Hg2NBr in P63/mmc by HSE06 => V/N 27.2 A^3/atom
Sc2O2Se in P-3m1 by PBEsol => conduction-band effective mass 0.74 m_0